Simulation summary

## Ir₂CoFe₁₃ (P4/mmm)
r2SCAN+rVV10 results
volume per atom: 12.0 Å³ per atom